DFT results

At the r2SCAN+U+rVV10 level, NiSeO4·H2O (C2/c, no. 15) shows an enthalpy of formation of -1.04 eV/atom.
According to r2SCAN+U, K4GaCr2F12 (I41md) has an enthalpy of formation of -3.03 eV/atom.
According to r2SCAN, CaAuSi (P-6m2) has an enthalpy of formation of -0.71 eV/atom.
At the r2SCAN level, B2BaC4 (Ama2, no. 40) shows an enthalpy of formation of -0.30 eV/atom.